DFT results

| Crystal | Case | Theory | Remark | Result |
|---|---|---|---|---|
| bare RuAl(110) surface | surface Al atom (bonded to 6 Ru and 2 Al, and to N and Ta of the adsorbate; 0.2 Å above the adsorbate-free surface's top heavy atom) beside reacted Ta(NMe2)5 (split into C8H24N4Ta (on Al and Ru), C2H5N (on Al and Ru) and H (on Ru)), surface coverage 1.00 nm⁻² | r2SCAN on r2SCAN+rVV10 geometries | other products may be lower | ground-state QTAIM charge of Al 1.87 e; Bader charge of Al with the core hole (hole charge included) 0.60 e |
| gaseous ZrF4(OMe2) | name: (dimethyl ether)tetrafluorozirconium | r2SCAN-D4//ωB97X-D3(BJ) | not checked against measurements; the ion is at best metastable; a dipole-bound anion wouldn't show in this basis | EA_adiab -0.04 eV |